First-principles data

Calculations on Ga4BAs3Sb2 (R3m) with DFT-PBEsol yield a heat of formation of -0.07 eV per atom.
Calculations on BaNbRhAs2 (I-4m2) with hybrid DFT (HSE06) (remark: doubtful: it includes the strain energy of another functional's geometry) yield a heat of formation of -0.96 eV per atom.
With r2SCAN+D3(BJ)-ATM, we obtain for ScTaGa (P4/nmm) a heat of formation of -0.46 eV per atom.
Calculations on L12 TaRh3 with r2SCAN+SOC yield a heat of formation of -0.65 eV per atom.